Simulation summary

Fe2YSiC (No. 63) by r2SCAN meta-GGA → ħω_p 2.18 eV, rms electron group velocity at E_F 2.70 ×10⁵ m/s, λ × ρ_0 30.6 ×10⁻¹⁶ Ω m², minimum plasma energy ħω_p 1.80 eV, maximum Drude plasma frequency 2.43 eV, product of bulk resistivity and mean free path (ρ_0λ) along the optimal axis 26.2 ×10⁻¹⁶ Ω m²
Rh4Ag3CaO12 (No. 204) by r2SCAN meta-GGA → V_zz(Ag) 4.42 ×10²¹ V/m², EFG asymmetry (Ag) 0.26, V_zz(Ca) 0.00 ×10²¹ V/m², V_zz(Rh) -1.79 ×10²¹ V/m², EFG asymmetry (Rh) 0.00, V_zz(O) -13.8 ×10²¹ V/m²
Pt2Bi3 (R-3c) by r2SCAN+rVV10 → maximum ρλ over the transport axes 21.0 ×10⁻¹⁶ Ω m²
VTlO2F2 (No. 11) by r2SCAN meta-GGA → calculated smallest valence-to-conduction band separation at the same k-point 2.41 eV, calculated SOC-corrected band gap 1.96 eV
ordered W0.75Mo0.25Te0.5Se1.5 (No. 187) by r2SCAN+rVV10 → elastic constant C11 184 GPa, elastic constant C12 38.3 GPa, elastic constant C13 11.2 GPa, elastic constant C33 47.7 GPa, elastic constant C44 16.4 GPa
ZnSrOS (No. 36) by r2SCAN meta-GGA → elastic shear modulus 33.0 GPa, elastic modulus (E) 84.8 GPa, Poisson ratio (ν) 0.29, ρ_calc 4.28 g/cm3, bulk modulus 65.6 GPa, universal anisotropic index 0.67
ScRb2Si4O10F (No. 87) by r2SCAN meta-GGA → electron mass m* in the basal (ab) plane 0.53 m_0, electron effective mass along [001] 0.50 m_0
CuCaBa3 (No. 221) by r2SCAN meta-GGA → unscreened Drude plasma frequency ħω_p 2.36 eV, lowest volume plasmon energy E_p 6.91 eV, Q_LSP (−ε′/ε″) at 633 nm 1.3, solar absorptivity of the opaque material 36 %, luminous transmittance T_lum for a 10 nm thin film 62 %, average interband dielectric loss factor ε″ over the 800–2500 nm band 31
CuInTe2 (Pmn21) by r2SCAN+rVV10 → elastic constant C11 82.0 GPa, elastic constant C12 25.3 GPa, elastic constant C13 41.4 GPa, elastic constant C22 85.4 GPa, elastic constant C23 41.3 GPa, elastic constant C33 65.5 GPa
Hf3ZrAu2 (P4mm) by r2SCAN meta-GGA → elastic constant C11 219 GPa, elastic constant C12 80.2 GPa, elastic constant C13 115 GPa, elastic constant C33 183 GPa, elastic constant C44 81.3 GPa, elastic constant C66 50.4 GPa
Cu4Y5La (No. 123) by r2SCAN meta-GGA → V_zz(La) -12.7 ×10²¹ V/m², EFG asymmetry (La) 0.00, abs(C_Q) for La 63.5 MHz, max. NQR freq. (La) 13.6 MHz
TmAsS (Pnma) by r2SCAN meta-GGA → Im ε_inter at ħω = 0.5 eV 32, Im ε_inter at ħω = 0.75 eV 38, Im ε_inter at ħω = 1 eV 27, Im ε_inter at ħω = 1.25 eV 27, Im ε_inter at ħω = 1.5 eV 31, Im ε_inter at ħω = 2 eV 12